According to PBE+D4+SOC, the (100) surface of AlSb (aluminium antimonide) in Cmcm, orthorhombic (5.5 Å slab) (remark: doubtful) has a density of states within about 0.2 eV of the Fermi level of 0.469 states/eV per atom.

At the optB86b-vdW level, Ta₂N (tantalum heminitride) in I4₁/amd, tetragonal shows a density of states within about 0.2 eV of the Fermi level of 0.391 states/eV per atom.

According to SCAN, LaRh₂B₂C in I4/mmm, tetragonal has a density of states within about 0.4 eV of the Fermi level of 0.344 states/eV per atom.

According to r²SCAN, Sn on the Ge site in GeSi₇ in P3m1, trigonal (1/4 substitution) has a substitution energy of 0.72 eV.

At the LDA level, Pt₂NiCuAl₅ in P3m1, trigonal shows a density of states within about 0.2 eV of the Fermi level of 0.499 states/eV per atom.

At the HSE06@PBE level, a two-dimensional structure of 3R-zirconium(II) chloride (3-layer) shows an ionization potential of 4.07 eV.

At the PBEsol level, La₂GaAlO₆ (100) in I4/m, tetragonal (5.4 Å slab) shows an ionization potential of 5.82 eV.

At the PBE level, TiW₂ (010) in Cmmm, orthorhombic (20.2 Å slab) shows a mean distance to the nearest neighbour of 2.699 Å, a distance between the film's outermost nuclei of 17.86 Å and a shortest distance between two atoms of 2.681 Å.